DFT results

According to hybrid DFT (HSE06), Zn substituting for Pd in delta-Pd2Al3 [P-3m1] (1 in 18) has a substitution energy of 2.10 eV. At the hybrid DFT (HSE06) level, a Be_Al center (site 1 of 2) in D022 tantalum trialuminide (dopant: Be, 16.7%) shows an electronic density of states near the Fermi level (within about 0.4 eV) of 0.219 states/eV per atom. According to SOGGA, HfNTi (11-20) [P3m1, trigonal] (slab thickness = 12.4 Å) has a work function of 3.15 eV. At the rev-vdW-DF2 level, Sn3SiGe2N8 [Cm] shows a computed energy band gap of 0.88 eV.